DFT results

Formula  Space group  Case  Theory  Binding energy of one added Rh atom [eV]  Volume that one added Rh atom takes up [Å³]  Change of the cell's net moment with one Rh atom added [μB]
Ba2SrB18  P4/mmm  interstitial Rh  r²SCAN  -3.44  9.8  0.00